DFT results

According to r2SCAN+rVV10, the (110) surface of RuPtNi2Al4 in P4mm (6.4 Å film) has a N(E) within ~0.2 eV of E$_F$ of 0.407 states/eV per atom.